Simulation summary

formula  symmetry  system  method  remark  result
Sc$_2$CoNi$_2$Si  Amm2  (101) slab  RPBE  on the first side of (101), next to Co, Ni, Sc and Si  barrier to splitting adsorbed N2 in RPBE 0.93 eV; barrier to splitting gaseous N2 in RPBE 0.27 eV; energy of N2's fragments side by side in RPBE -2.04 eV; transition-state energy for splitting N2 in RPBE 0.27 eV
Sc$_2$Co$_3$Ga  P-3m1  (11-20) slab  RPBE  on (11−20), next to Co and Sc  barrier to splitting adsorbed N2 in RPBE 0.98 eV; transition-state energy for splitting N2 in RPBE -0.16 eV; energy of N2's fragments side by side in RPBE -2.21 eV
CaMg4Zn  P-6m2  (10-10) surface  RPBE  on the CaMg side of (10−10), next to Ca and Mg  barrier to splitting adsorbed N2 in RPBE 0.37 eV
Ta2TcB2  Cmmm  (111) surface  RPBE  on (111), next to Ta and Tc  barrier to splitting adsorbed N2 in RPBE 0.67 eV; transition-state energy for splitting N2 in RPBE 0.05 eV
Ti5O4  I4/m  (130) surface  RPBE  on (130), next to Ti  barrier to splitting adsorbed N2 in RPBE 0.26 eV; energy of N2's fragments side by side in RPBE -2.64 eV
Ca$_8$Y$_2$Ni$_{16}$GeSi$_3$  P2$_1$/c  (100) slab  RPBE  on the CaNi side of (100), next to Ca, Ni and Y  barrier to splitting adsorbed N2 in RPBE 0.76 eV; transition-state energy for splitting N2 in RPBE -0.05 eV
LiSm2Ni2  P4/mbm  (110) surface  RPBE  on (110), next to Li, Ni and Sm  barrier to splitting adsorbed N2 in RPBE 0.73 eV
Y$_3$Ru$_2$In  Cmcm  (110) slab  RPBE  on (110), next to Ru and Y  barrier to splitting adsorbed N2 in RPBE 0.60 eV; energy of N2's fragments side by side in RPBE -1.31 eV
Zr$_3$Ru$_4$Bi  P4/mmm  (100) slab  RPBE  on the ZrRu side of (100), next to Ru and Zr  barrier to splitting adsorbed N2 in RPBE 0.86 eV; transition-state energy for splitting N2 in RPBE -0.02 eV; energy of N2's fragments side by side in RPBE -1.86 eV
CeNi4Si  Cmmm  (110) surface  RPBE  on the CeNi side of (110), nearest to Ni  barrier to splitting adsorbed N2 in RPBE 0.74 eV; energy of N2's fragments side by side in RPBE -1.57 eV
La$_2$GeSi  P2$_1$/m  (001) slab  RPBE  on (001), next to La and Si  barrier to splitting adsorbed N2 in RPBE 0.37 eV; transition-state energy for splitting N2 in RPBE -0.02 eV; energy of N2's fragments side by side in RPBE -2.02 eV
TiTa$_6$WP$_8$  Cmm2  (001) slab  RPBE  on the TiW side of (001), next to Ti and W  barrier to splitting adsorbed N2 in RPBE 1.21 eV; transition-state energy for splitting N2 in RPBE -0.34 eV; energy of N2's fragments side by side in RPBE -1.99 eV